Computed values

r2SCAN run on tetragonal SrZnSb2 [No. 129], Ca at the Sr position, 1 of 8 replaced (remark: doubtful) finished: density of states within about 0.4 eV of the Fermi level = 0.136 states/eV per atom
r2SCAN run on (010)-oriented monoclinic MgLa2IrO6 surface [No. 14], 5.6 Å thick film finished: surface energy = 1.48 J/m²
r2SCAN run on (10-10)-oriented hexagonal MgRuAs surface [No. 189], 17.3 Å thick film finished: work function = 4.21 eV
r2SCAN+rVV10 run on rhombohedral NaSc2BiO6 [No. 146], Cd at the Na position, 1 of 4 replaced finished: computed widest gap near the Fermi level = 2.679 eV, computed gap between filled and empty levels = 0.000 eV
PBEsol run on tetragonal TiMnO4 [No. 119], vanadium at the Mn position, 1 of 5 replaced finished: net spin moment of the cell = 12.99 μB, largest spin moment on one atom = 2.534 μB
PBEsol run on (110)-oriented tetragonal Ta2NbMo3 surface [No. 123], 9.0 Å thick film finished: work function = 4.61 eV
TM run on monoclinic LaInZnTeSe2 [No. 6] finished: electron effective mass = 0.30 electron masses
r2SCAN+rVV10 run on ZrPt2S2Te4 [P3m1] finished: lattice constant a = 3.845 Å, lattice constant c = 17.08 Å
MACE-MPA-0 (machine-learned potential) run on monoclinic Cu11Sb3 [No. 6], neutral Cu vacancy defect (site 2 of 11), 28-site supercell, μ_Cu at the Cu-rich limit finished: formation energy = -0.07 eV
HSE06 run on KCuO2, (100) film, about 9 Å thick finished: computed smallest direct gap = 2.864 eV
LDA run on tetragonal NiCu3 [No. 123] finished: density of states within about 0.4 eV of the Fermi level = 0.755 states/eV per atom
r2SCAN run on YSc2Sb3, film with its surfaces parallel to the (100) planes, slab thickness ca. 8 Å, Miller indices {110} in the underlying cubic lattice, Lu substitution at the outermost Y positions finished: density of states within about 0.2 eV of the Fermi level = 0.199 states/eV per atom